ordered Mg0.5Zn0.5I2 [P2/m, no. 10]; rev-vdW-DF2; atomic volume: 33.1 Å3/atom
IrSi [P213], (001) surface, 4.7 Å film; DFT (PBE) (remark: doubtful: it includes the strain energy of another functional's geometry); surface energy per unit area: 1.26 J/m^2